First-principles data

1. amorphous Ga-Zn-O with Ga:Zn = 1:1, Ga atom (neighbours O at 1.80, 1.82 and 1.84 Å; nearest metal Zn at 2.77 Å; 1.89 Å from the defect) with the most spin in its sphere at an O vacancy (charge +1; the missing O was bonded to 2 Ga and 2 Zn; nearest metals Ga at 1.9 Å, Zn at 1.9 Å, Zn at 2.5 Å, Zn at 3.0 Å and Ga at 3.1 Å): r²SCAN (remark: a learned potential made the glass; this form is never the stable one in HSE06) net s spin on the atom (in its PAW sphere) 0.050 electrons, net p spin on the atom (in its PAW sphere) 0.062 electrons, net d spin on the atom (in its PAW sphere) 0.016 electrons
2. a-InGaZnO4 at a low density of 5.53 g/cm³, In atom (neighbours O at 2.07, 2.11, 2.15, 2.15 and 2.29 Å; H at 2.01 Å; nearest metal Ga at 3.00 Å; 2.01 Å from the defect) at an O vacancy holding one H (charge 0; as H on metal; the missing O was bonded to 2 In, 1 Ga and 1 Zn; nearest metals Zn at 1.6 Å, In at 2.1 Å, In at 2.7 Å, Ga at 3.2 Å and Zn at 3.5 Å): r²SCAN (remark: a learned potential made the glass; this form is never the stable one in HSE06) net s spin on the atom (in its PAW sphere) 0.010 electrons, net p spin on the atom (in its PAW sphere) 0.014 electrons, net d spin on the atom (in its PAW sphere) 0.010 electrons
3. amorphous In-Ga-Zn-O (In:Ga:Zn = 2:1:3), O atom (neighbours Zn at 1.92 Å (which has 4 O), In at 2.03 Å (4 O), In at 2.09 Å (6 O); 3.18 Å from the defect) at an O vacancy (charge +1; the missing O was bonded to 1 In and 2 Zn; nearest metals Zn at 1.6 Å, In at 2.0 Å, Zn at 2.5 Å, Zn at 3.3 Å and Zn at 3.4 Å): LAK on r2SCAN geometries (remark: a learned potential made the glass; the structure isn't a minimum in HSE06; it may ionize in a larger cell; this form is never the stable one in HSE06) net s spin on the atom (in its PAW sphere) 0.006 electrons, net p spin on the atom (in its PAW sphere) 0.075 electrons
4. amorphous In-Ga-Zn-O (In:Ga:Zn = 1:4:1), In atom (neighbours O at 2.11, 2.11, 2.13, 2.16, 2.30 and 2.33 Å; nearest metal Ga at 3.03 Å; 3.62 Å from the defect) at an O vacancy (charge +1; the missing O was bonded to 2 Ga and 1 Zn; nearest metals Zn at 1.8 Å, Ga at 1.8 Å, Ga at 2.3 Å, Zn at 3.5 Å and In at 3.6 Å): LAK on r2SCAN geometries (remark: a learned potential made the glass; this form is never the stable one in HSE06) net s spin on the atom (in its PAW sphere) 0.001 electrons, net p spin on the atom (in its PAW sphere) 0.000 electrons, net d spin on the atom (in its PAW sphere) 0.000 electrons